Task: estimate the r2SCAN+rVV10 result for the etch step CF3I(g) → CF2 (on 1 Al) + F (on 1 Al) + I (on 1 Al), where the CF2 is held only through its F, with no bond from its C to the surface (CF3I breaking its C-I bond) on bare AlN(10-10) (0.93 nm² cell) (remark: charges from the smooth valence density).
Answer: partial charge (Bader) on the reacting aluminum at the transition state 2.32 e, partial charge (Bader) on the reacting nitrogen at the transition state -2.10 e, partial charge (Bader) on the reacting carbon at the transition state 1.68 e and partial charge (Bader) on the reacting iodine at the transition state -0.02 e